Calculated properties

Formula  System  Method  Remark  Core-level C 1s binding-energy shift (relative to C bonded to 2 H, N and C in gaseous Hf(NEtMe)4) [eV]  Initial-state part of the C 1s shift (relative to C bonded to 2 H, N and C in gaseous Hf(NEtMe)4) [eV]  Final-state (screening) part of the C 1s shift (relative to C bonded to 2 H, N and C in gaseous Hf(NEtMe)4) [eV]
α-cristobalite SiO₂ (101) with silanol number α_OH = 4.9 nm⁻² (single silanols)  C atom (in C6H17HfN2O2; bonded to 2 H, N and C; one of 2 alike) of the adsorbed product of the step O-Hf(NEtMe)3* + H2O2 → O-Hf(NEtMe)2(OOH)* + HNEtMe (earlier: Hf(NEtMe)4 binds at O-H and loses NEtMe as HNEtMe), areal coverage of 0.61 per square nanometer  r²SCAN ΔSCF on r²SCAN+rVV10 geometries  not checked against measurements; the product may have lower forms  -0.20  0.32  -0.52